Computed values

We ran PBEsol+DMFT on SrVP2O8 in C2/m and found that its max. long-lived d moment (PM state) is 1.001 μB and its maximum instantaneous local moment of a d shell is 1.525 μB.
When RuFe3Ca2Si2P2 in C2 is calculated with PBEsol+DMFT, the max. long-lived d moment (PM state) is 0.373 μB, the maximum instantaneous local moment of a d shell is 1.710 μB and the quasiparticle mass renormalization is 1.385.
When a neutral native indium interstitial (In_i) in intermetallic Co2In3 in P-3m1 (calculated in a cell of 30 atoms) is calculated with PBEsol+DMFT, the max. long-lived d moment (PM state) is 0.389 μB and the maximum instantaneous local moment of a d shell is 1.433 μB.
When a (110)-oriented intermetallic CoNi5 surface in P4/mmm (3.5 Å thick layer) is calculated with PBEsol+DMFT, the max. long-lived d moment (PM state) is 1.597 μB and the maximum instantaneous local moment of a d shell is 1.847 μB.
We ran PBEsol+DMFT on an arsenic atom occupying a selenium lattice site (As_Se) in Mn2Sr2OSe2F2 in I4/mmm (1-in-8 replacement) and found that its max. long-lived d moment (PM state) is 4.763 μB and its maximum instantaneous local moment of a d shell is 4.788 μB.
We ran PBEsol+DMFT on a (110)-oriented manganese(II) diarsenate surface in C2/m (5.2 Å thick layer) (remark: not the ground state) and found that its max. long-lived d moment (PM state) is 4.870 μB and its maximum instantaneous local moment of a d shell is 4.883 μB.
We ran PBEsol+DMFT on intermetallic Rh4NiZnIn2 in P4/mmm and found that its max. long-lived d moment (PM state) is 0.776 μB and its maximum instantaneous local moment of a d shell is 1.151 μB.
When a neutral silicon-on-manganese antisite (Si_Mn) (site 1 of 3) in Mn5Co6Si (manganese cobalt silicide) in Immm (calculated in a cell of 24 atoms) is calculated with PBEsol+DMFT, the max. long-lived d moment (PM state) is 3.347 μB and the maximum instantaneous local moment of a d shell is 3.546 μB.
We ran PBEsol+DMFT on the neutral carbon interstitial (C_i) in intermetallic MnAu5Cu in P4/mmm (calculated in a cell of 28 atoms) and found that its max. long-lived d moment (PM state) is 3.979 μB and its maximum instantaneous local moment of a d shell is 4.051 μB.
When a neutral missing hydrogen atom (V_H) (site 2 of 2) in Sr2NiH5 (strontium nickel hydride) in I4mm (calculated in a cell of 32 atoms) is calculated with PBEsol+DMFT, the max. long-lived d moment (PM state) is 0.459 μB and the maximum instantaneous local moment of a d shell is 0.970 μB.
We ran PBEsol+DMFT on a 2D sheet of Ni2SeS3 in P-3m1 (1L) and found that its max. long-lived d moment (PM state) is 0.041 μB and its maximum instantaneous local moment of a d shell is 1.108 μB.
When ScMnFe2C (scandium manganese iron carbide) in P4/mmm is calculated with PBEsol+DMFT, the max. long-lived d moment (PM state) is 1.428 μB, the maximum instantaneous local moment of a d shell is 2.292 μB and the quasiparticle mass renormalization is 2.655.
We ran PBEsol+DMFT on MnRuIrGe (manganese ruthenium iridium germanide) in F-43m and found that its max. long-lived d moment (PM state) is 3.590 μB and its maximum instantaneous local moment of a d shell is 3.747 μB.
When the (010) facet of Fe2Nb2O7 (iron niobium oxide) in C2/m (12.1 Å thick layer) is calculated with PBEsol+DMFT, the max. long-lived d moment (PM state) is 3.852 μB and the maximum instantaneous local moment of a d shell is 3.875 μB.
We ran PBEsol+DMFT on the (0001) facet of Fe3Co4Ge2 (iron cobalt germanide) in P-3m1 (14.8 Å thick layer) and found that its max. long-lived d moment (PM state) is 2.684 μB and its maximum instantaneous local moment of a d shell is 2.818 μB.
We ran PBEsol+DMFT on a neutral missing chromium atom (V_Cr) in intermetallic CrAu5 in Cmmm (calculated in a cell of 24 atoms) and found that its max. long-lived d moment (PM state) is 4.433 μB and its maximum instantaneous local moment of a d shell is 4.502 μB.